First-principles data

Ag3Ir4O14 (#166), neutral vacancy on the oxygen sublattice (VO) by r²SCAN -> net magnetic moment of the vacancy supercell relative to the pristine supercell 0.00 μB
FeAl8(AsO4)9 (#5), neutral vacancy on the oxygen sublattice (VO) by r2SCAN+U -> net magnetic moment of the vacancy supercell relative to the pristine supercell 0.00 μB